First-principles data

orthorhombic Ca3Pd3In (Cmcm)
functional: r²SCAN
bulk modulus: 60 GPa

tetragonal NbTe4 (P4/ncc)
functional: r2SCAN+rVV10
bulk modulus: 42 GPa

Hf3Co8Cu (Cmcm)
functional: r²SCAN
bulk modulus: 180 GPa

tetragonal SmNi4Sn2 (I4/mcm)
functional: r²SCAN
bulk modulus: 136 GPa

NiRhAs6 (Pmmn)
functional: r²SCAN
bulk modulus: 115 GPa

orthorhombic Pb2IrO6 (Pbcn)
functional: r²SCAN
bulk modulus: 91 GPa

hexagonal Ra5V3O12F (P63/m)
functional: r2SCAN+rVV10
bulk modulus: 65 GPa

trigonal Tl3V5O14 (P31m)
functional: r²SCAN
bulk modulus: 44 GPa

rhombohedral Ba3Y(BO3)3 (R-3)
functional: r²SCAN
bulk modulus: 77 GPa

Ba3O2Br (P-3m1)
functional: r²SCAN
bulk modulus: 52 GPa

tetragonal TaPd12In3 (I4/mmm)
functional: r²SCAN
bulk modulus: 172 GPa

Ti15OsSi16 (Cm)
functional: r²SCAN
bulk modulus: 159 GPa

orthorhombic La3Cu3In (Cmcm)
functional: r²SCAN
bulk modulus: 59 GPa

TaSe2 (P-6m2)
functional: r2SCAN+D4
bulk modulus: 42 GPa
expt.: TaSe2 (phase not stated): bulk modulus 44 GPa

tetragonal Np2Ni3P4 (P-4m2)
functional: r²SCAN
bulk modulus: 136 GPa

Sc3Ni6Ge2 (Im-3m)
functional: r²SCAN
bulk modulus: 138 GPa